DFT results

formula	symmetry	theory	calculated band gap [eV]
TiP4	Cmmm	rMS-RPBEl	0.0